| compound | symmetry | system | method | remark | surface energy [J/m²] | experimental value |
|---|---|---|---|---|---|---|
| YNi2B2C | I4/mmm | (100) surface, 3.5 Å film | DFT-LDA | - | 2.59 | - |
| TaTiC2(110) surface | No. 123 | 4.4 Å thin film | AM05 | doubtful: it includes the strain energy of another functional's geometry | 2.09 | - |
| ordered Mg0.5Zn0.5O(11-20) surface | No. 156 | 9.8 Å thin film | SevenNet-0 (machine-learned potential) | - | 1.13 | - |
| Sc2V(11-20) surface | No. 187 | 7.0 Å thin film | PET-OMat-S (machine-learned potential) | - | 1.26 | - |
| wurtzite zinc telluride(10-10) surface | - | 11.3 Å thin film | DFT (PBE) | - | 0.21 | ZnTe (F-43m): surface energy 0.56 J/m² ((110) face, fracture energy, fracture experiments) |
| PdNi(100) surface | No. 59 | 9.4 Å thin film | DFT (PBE) | - | 1.77 | - |
| Cu2Sb | P4/nmm | (001) surface, 6.2 Å film | PBE+D3(BJ) | doubtful: it includes the strain energy of another functional's geometry | 0.94 | - |
| cubic dimagnesium stannide(111) surface | - | 3.9 Å thin film | SevenNet-l3i5 (machine-learned potential) | - | 0.43 | - |